Calculated properties

With r2SCAN, we obtain for Ni impurity at the Σ5 (210)[001] symmetric tilt grain boundary in face-centered cubic Ag (substituting for Ag 3.2 Å from the boundary plane, one solute atom per 0.75 nm²) (remark: this method missed its lab check) an E_seg relative to a substitutional site in bulk Ag (negative if bound) of -0.03 eV.